Simulation summary

| Crystal | Case | Functional | Remark | Result |
|---|---|---|---|---|
| aqueous cleavage of the Ge-O bond of Ge(GeH3)(OH)2-OGeH3 (a cluster model of germanium's native oxide) by acid hydrolysis with H3O⁺ | microsolvated by 3 extra waters, 1 mol/L etchant, associative route | LC-ωPBE-D3(BJ)/SMD//B3LYP-D4 | this method missed its lab check; the change with temperature is unreliable; probably too high, as the hydronium must stay beside the bond | log₁₀(k_TST/s⁻¹) per bond (80 °C, [etchant] = 1 M) 4.2; log₁₀(k_TST/s⁻¹) per bond (160 °C, [etchant] = 1 M) 3.8 |
| aqueous cleavage of the Si-C bond of Si(OH)-CH2 at a corner of the cage Si4(CH2)6, whose other corners bear H (a cluster model of SiC) by water | 3 further explicit H2O molecules, in water alone, dissociative path | r²SCAN-D4/SMD//B3LYP-D4 | this method missed its lab check; the change with temperature is unreliable | log10 of the per-bond transition state theory rate in s⁻¹ at 80 °C in pure H2O -15.6; log10 of the per-bond transition state theory rate in s⁻¹ at 160 °C in pure H2O -12.0 |
| aqueous cleavage of the Si-O bond of Si(OH)3-OGe(OH)3 (a cluster model of SiGe's oxide) by HF2⁻ with NH4⁺ | with 3 extra water molecules treated explicitly, 1 mol L⁻¹ preassembled etchant, via an associative pathway | ωB97M-V/C-PCM//B3LYP-D4 | this method missed its lab check; the change with temperature is unreliable | log₁₀(k_TST/s⁻¹) per bond (80 °C, [preassociated etchant] = 1 M) 4.7 |
| the aqueous cleavage of the Cd-Te bond of Cd(OH)(H2O)2-TeH (a cluster model of CdTe) by acid hydrolysis with H3O⁺ | 3 further explicit waters, etchant at 1 mol/L, hydrolysis | LC-ωPBE-D3(BJ)/SMD//B3LYP-D4 | this method missed its lab check; the change with temperature is unreliable; the metal has fewer neighbors than in many solids, so may react far more easily than its film; the metal may hold too few waters; ωB97M-V's barriers on metals are below measured ones | log₁₀(k_TST/s⁻¹) per bond (80 °C, [etchant] = 1 M) 5.8; log₁₀(k_TST/s⁻¹) per bond (160 °C, [etchant] = 1 M) 7.6 |
| aqueous-phase In–O bond scission by HF + H₃O⁺ in the In₂O₃ model cluster In(OH)₂(H₂O)-OIn(OH)₂(H₂O) | reactants plus 3 explicit H2O, preformed etchant complex conc. 1 M, incoming group attaches to the metal first | r²SCAN-D4/SMD//B3LYP-D4 | this method missed its lab check; the change with temperature is unreliable; a structure keeps a stray imaginary mode; the metal has fewer neighbors than in many solids, so may react far more easily than its film; the metal may hold too few waters; ωB97M-V's barriers on metals are below measured ones; forms with a further bridge, which can be much lower, were left out | log₁₀(k_TST/s⁻¹) per bond (80 °C, [preassociated etchant] = 1 M) 6.2 |
| the aqueous cleavage of the W-O bond of WO2(OH)-OWO2OH (a cluster model of WO3) by F⁻ | 2 further explicit waters, etchant at 1 mol/L, a path on which the metal first binds the new group | r²SCAN-D4/SMD//B3LYP-D4 | this method missed its lab check; the change with temperature is unreliable; the metal has fewer neighbors than in many solids, so may react far more easily than its film; the metal may hold too few waters; ωB97M-V's barriers on metals are below measured ones; forms with a further bridge, which can be much lower, were left out | log₁₀(k_TST/s⁻¹) per bond (80 °C, [etchant] = 1 M) 8.4 |
| cleavage of the Y-O bond in Y(OH)₂(H₂O)-OSi(OH)₃ (a model cluster for Y silicate) by aqueous H₃PO₄ | 3 additional explicit water molecules, 1 M etchant, pathway in which the metal first binds the incoming group | LC-ωPBE-D3(BJ)/SMD//B3LYP-D4 | this method missed its lab check; the change with temperature is unreliable; the metal has fewer neighbors than in many solids, so may react far more easily than its film; the metal may hold too few waters; ωB97M-V's barriers on metals are below measured ones; forms with a further bridge, which can be much lower, were left out | log₁₀(k_TST/s⁻¹) per bond (80 °C, [etchant] = 1 M) 6.7; log₁₀(k_TST/s⁻¹) per bond (160 °C, [etchant] = 1 M) 7.8 |
| aqueous cleavage of the Si-O bond of Si(CH3)2-O in the ring Si(CH3)2O(SiH2O)3 (a cluster model of a low-k organosilicate) by HF with H3O⁺ | 3 additional explicit water molecules, 1 M preassociated etchant, direct pathway without adduct formation | r²SCAN-D4/SMD//B3LYP-D4 | this method missed its lab check; the change with temperature is unreliable | log₁₀(k_TST/s⁻¹) per bond (80 °C, [preassociated etchant] = 1 M) -1.8 |
| aqueous cleavage of the Si-P bond of Si(OH)3-PH2 (a cluster model of phosphorus-doped silicon) by F⁻ | microsolvated by 3 extra waters, 1 mol/L etchant, associative route | LC-ωPBE-D3(BJ)/SMD//B3LYP-D4 | this method missed its lab check; the change with temperature is unreliable | log₁₀(k_TST/s⁻¹) per bond (80 °C, [etchant] = 1 M) 4.1 |
| aqueous Zr–N bond cleavage by H₂O₂ (O–O bond intact) in the Zr(OH)₃-NHZr(OH)₃ cluster model of an oxidized zirconium nitride surface | 3 additional explicit water molecules, 1 M etchant, pathway in which the metal first binds the incoming group | ωB97M-V/C-PCM//B3LYP-D4 | this method missed its lab check; the change with temperature is unreliable; the metal has fewer neighbors than in many solids, so may react far more easily than its film; the metal may hold too few waters; ωB97M-V's barriers on metals are below measured ones; forms with a further bridge, which can be much lower, were left out | log₁₀(k_TST/s⁻¹) per bond (80 °C, [etchant] = 1 M) 2.8 |
| aqueous cleavage of the Si-O bond of SiF3-OAl(OH)3⁻ (a cluster model of a silicate of Al) by water (helped by H3PO4) | microsolvated by 3 extra waters, 1 mol/L etchant, associative route | r²SCAN-D4/SMD//B3LYP-D4 | this method missed its lab check; the change with temperature is unreliable; the vibrations don't confirm a saddle; the metal has fewer neighbors than in many solids, so may react far more easily than its film; the metal may hold too few waters; forms with a further bridge, which can be much lower, were left out | log₁₀(k_TST/s⁻¹) per bond (80 °C, [etchant] = 1 M) 6.6; log₁₀(k_TST/s⁻¹) per bond (160 °C, [etchant] = 1 M) 5.6 |
| Si-O bond of Si(OH)₃-OC(O)CH₃ (model cluster of deposited SiO₂) cleaved in water by H₃PO₄ | microsolvated by 3 extra waters, 1 mol/L etchant, associative route | ωB97M-V/C-PCM//B3LYP-D4 | this method missed its lab check; the change with temperature is unreliable | log₁₀(k_TST/s⁻¹) per bond (80 °C, [etchant] = 1 M) 6.7; log₁₀(k_TST/s⁻¹) per bond (160 °C, [etchant] = 1 M) 5.7 |
| OH⁻ attack on a Si(GeH₃)(OH)₂-GeH₃ cluster representing SiGe with Si–Ge bond rupture in aqueous medium | A-type (associative) path, +1 explicit H2O, 1 M etchant | PBE0-D3(BJ)/SMD//B3LYP-D4 | this method missed its lab check; the change with temperature is unreliable; with so few waters the barrier may be far off; ωB97M-V's barriers for Ge and SiGe are far above those from measured etch rates | log₁₀(k_TST/s⁻¹) per bond (80 °C, [etchant] = 1 M) 4.3 |
| aqueous cleavage of the Si-H bond of Si(OSiH3)(SiH3)2-H (a cluster model of silicon's native oxide) by HF with H3O⁺ | with 3 extra water molecules treated explicitly, 1 mol L⁻¹ preassembled etchant, via an associative pathway | PBE0-D3(BJ)/SMD//B3LYP-D4 | this method missed its lab check; the change with temperature is unreliable | log₁₀(k_TST/s⁻¹) per bond (80 °C, [preassociated etchant] = 1 M) -0.6 |
| Ti–N bond cleavage in TiF₃-NHTi(OH)₃ (a cluster model of the oxidized titanium nitride surface) by F⁻ in aqueous solution | 3 additional explicit water molecules, 1 M etchant, pathway in which the metal first binds the incoming group | LC-ωPBE-D3(BJ)/SMD//B3LYP-D4 | this method missed its lab check; the change with temperature is unreliable; the metal has fewer neighbors than in many solids, so may react far more easily than its film; the metal may hold too few waters; ωB97M-V's barriers on metals are below measured ones; forms with a further bridge, which can be much lower, were left out | log₁₀(k_TST/s⁻¹) per bond (80 °C, [etchant] = 1 M) 7.5 |
| B–O bond cleavage in B(OH)₂-OSi(OH)₃ (a borosilicate glass cluster model) by HF in aqueous solution | microsolvated by 4 extra waters, 1 mol/L etchant, associative route | PBE0-D3(BJ)/SMD//B3LYP-D4 | this method missed its lab check; the change with temperature is unreliable | log₁₀(k_TST/s⁻¹) per bond (80 °C, [etchant] = 1 M) 3.9 |
| Si(NHSiH₃)(NH₂)₂-NH₂ + H₃O⁺ acid hydrolysis reaction in water (Si–N cleavage, silicon nitride cluster model) | microsolvated by 3 extra waters, 1 mol/L etchant, associative route | LC-ωPBE-D3(BJ)/SMD//B3LYP-D4 | this method missed its lab check; the change with temperature is unreliable; ωB97M-V's Si-N barriers are far below those from measured etch rates | log₁₀(k_TST/s⁻¹) per bond (160 °C, [etchant] = 1 M) 9.1 |
| Ge-Ge bond oxidation of Ge(GeH₃)₃-GeH₃ (germanium cluster model) by peracetic acid with HF in aqueous solution | 3 additional explicit water molecules, 1 M preassociated etchant, single-step oxidation | LC-ωPBE-D3(BJ)/SMD//B3LYP-D4 | this method missed its lab check; the change with temperature is unreliable; B3LYP-D4 and ωB97M-V disagree, so the saddle may be misplaced; ωB97M-V's barriers for Ge and SiGe are far above those from measured etch rates | log₁₀(k_TST/s⁻¹) per bond (80 °C, [preassociated etchant] = 1 M) -14.7 |
| aqueous-phase Y–O bond scission by HF + H₃O⁺ in the Y₂O₃ model cluster Y(OH)₂(H₂O)-OY(OH)₂(H₂O) | reactants plus 3 explicit H2O, preformed etchant complex conc. 1 M, incoming group attaches to the metal first | r²SCAN-D4/SMD//B3LYP-D4 | this method missed its lab check; the change with temperature is unreliable; the metal has fewer neighbors than in many solids, so may react far more easily than its film; the metal may hold too few waters; ωB97M-V's barriers on metals are below measured ones; forms with a further bridge, which can be much lower, were left out | log₁₀(k_TST/s⁻¹) per bond (80 °C, [preassociated etchant] = 1 M) 7.2 |
| the aqueous cleavage of the Si-O bond of Si(OH)3-OTi(OH)3 (a cluster model of a silicate of Ti) by water | 3 further explicit waters, in pure water, associative path | r²SCAN-D4/SMD//B3LYP-D4 | this method missed its lab check; the change with temperature is unreliable; the metal has fewer neighbors than in many solids, so may react far more easily than its film; the metal may hold too few waters; forms with a further bridge, which can be much lower, were left out | log10 of the per-bond transition state theory rate in s⁻¹ at 80 °C in pure H2O 2.8; log10 of the per-bond transition state theory rate in s⁻¹ at 160 °C in pure H2O 3.5 |
| aqueous cleavage of the Si-O bond of Si(OH)3-OB(OH)3⁻ (a cluster model of borosilicate glass) by HF with HCl | with 3 extra water molecules treated explicitly, 1 mol L⁻¹ preassembled etchant, via an associative pathway | r²SCAN-D4/SMD//B3LYP-D4 | this method missed its lab check; the change with temperature is unreliable | log₁₀(k_TST/s⁻¹) per bond (80 °C, [preassociated etchant] = 1 M) 6.1 |
| breaking of the Si-N bond by HF₂⁻(aq) in SiN_x modeled as the cluster SiF₃-NHSiH₃ | microsolvated by 4 extra waters, 1 mol/L etchant, associative route | LC-ωPBE-D3(BJ)/SMD//B3LYP-D4 | this method missed its lab check; the change with temperature is unreliable; ωB97M-V's Si-N barriers are far below those from measured etch rates | log₁₀(k_TST/s⁻¹) per bond (80 °C, [etchant] = 1 M) 7.5 |
| aqueous cleavage of the Si-O bond of Si(OH)F2-OH by HF2⁻ with NH4⁺ | with 3 extra water molecules treated explicitly, 1 mol L⁻¹ preassembled etchant, via an associative pathway | r²SCAN-D4/SMD//B3LYP-D4 | this method missed its lab check; the change with temperature is unreliable | log₁₀(k_TST/s⁻¹) per bond (80 °C, [preassociated etchant] = 1 M) 7.7 |
| OH⁻ attack on an Al(OH)₂(H₂O)-PH₂ cluster representing AlP with Al–P bond rupture in aqueous medium | 3 extra explicit H2O, [etchant] = 1 M, hydrolysis pathway | LC-ωPBE-D3(BJ)/SMD//B3LYP-D4 | this method missed its lab check; the change with temperature is unreliable; the metal has fewer neighbors than in many solids, so may react far more easily than its film; the metal may hold too few waters; ωB97M-V's barriers on metals are below measured ones | log₁₀(k_TST/s⁻¹) per bond (80 °C, [etchant] = 1 M) 7.2 |
| aqueous cleavage of the In-O bond of In(OH)2(H2O)-OGa(OH)2(H2O) (a cluster model of an oxide of In, Ga, Zn or Sn, such as IGZO or ITO) by H2O2 (keeping its O-O bond) | 3 additional explicit water molecules, 1 M etchant, pathway in which the metal first binds the incoming group | ωB97M-V/C-PCM//B3LYP-D4 | this method missed its lab check; the change with temperature is unreliable; the metal has fewer neighbors than in many solids, so may react far more easily than its film; the metal may hold too few waters; ωB97M-V's barriers on metals are below measured ones; forms with a further bridge, which can be much lower, were left out | log₁₀(k_TST/s⁻¹) per bond (80 °C, [etchant] = 1 M) 7.3 |
| Ge-H cleavage, GeH(SiH₃)₂-H cluster for SiGe, water assisted by H₃PO₄, aqueous | microsolvated by 3 additional H2O, c(etchant) = 1 mol/L, direct path without an adduct | ωB97M-V/C-PCM//B3LYP-D4 | this method missed its lab check; the change with temperature is unreliable; ωB97M-V's barriers for Ge and SiGe are far above those from measured etch rates | log₁₀(k_TST/s⁻¹) per bond (80 °C, [etchant] = 1 M) -11.2; log₁₀(k_TST/s⁻¹) per bond (160 °C, [etchant] = 1 M) -8.4 |
| neutral-water cleavage of the Si-Si bond in SiH₃-SiH₃, a cluster model for silicon, in the aqueous phase | direct mechanism in pure water, no adduct, 2 extra explicit H2O | ωB97M-V/C-PCM//B3LYP-D4 | this method missed its lab check; the change with temperature is unreliable | log10 of the per-bond transition state theory rate in s⁻¹ at 80 °C in pure H2O -11.4; log10 of the per-bond transition state theory rate in s⁻¹ at 160 °C in pure H2O -8.3 |
| the aqueous oxidation of the Si-Ge bond of Si(GeH3)(OH)2-GeH3 (a cluster model of SiGe) by H2O2 | 6 further explicit waters, etchant at 1 mol/L, multistep oxidation | LC-ωPBE-D3(BJ)/SMD//B3LYP-D4 | this method missed its lab check; the change with temperature is unreliable; ωB97M-V's barriers for Ge and SiGe are far above those from measured etch rates | log₁₀(k_TST/s⁻¹) per bond (80 °C, [etchant] = 1 M) -3.9 |
| Si–H bond-breaking reaction of the model silicon cluster SiH(SiH₃)(OH)-H with OH⁻ in water | microsolvated by 3 extra waters, 1 mol/L etchant, associative route | r²SCAN-D4/SMD//B3LYP-D4 | this method missed its lab check; the change with temperature is unreliable | log₁₀(k_TST/s⁻¹) per bond (80 °C, [etchant] = 1 M) 4.7 |
| H₂O₂-mediated oxidation of the Si–Si bond of Si(OH)₃-Si(SiH₃)₂GeH₃ (a molecular model of SiGe) in water | 3 additional explicit water molecules, 1 M etchant, stepwise oxidation | r²SCAN-D4/SMD//B3LYP-D4 | this method missed its lab check; the change with temperature is unreliable | log₁₀(k_TST/s⁻¹) per bond (80 °C, [etchant] = 1 M) 2.9 |
| Ge–N bond cleavage in GeF₃-NHGe(OH)₃ (a cluster model of the oxidized germanium nitride surface) by F⁻ in aqueous solution | microsolvated by 3 extra waters, 1 mol/L etchant, associative route | r²SCAN-D4/SMD//B3LYP-D4 | this method missed its lab check; the change with temperature is unreliable | log₁₀(k_TST/s⁻¹) per bond (80 °C, [etchant] = 1 M) 5.5 |
| aqueous SiF₃-CH₂Si(OH)₃ + H₃O⁺ acid hydrolysis reaction (Si–C cleavage, cluster model of SiC or SiCO) | microsolvated by 3 extra waters, 1 mol/L etchant, associative route | r²SCAN-D4/SMD//B3LYP-D4 | this method missed its lab check; the change with temperature is unreliable; probably too high, as the hydronium must stay beside the bond | log₁₀(k_TST/s⁻¹) per bond (80 °C, [etchant] = 1 M) -13.2; log₁₀(k_TST/s⁻¹) per bond (160 °C, [etchant] = 1 M) -10.5 |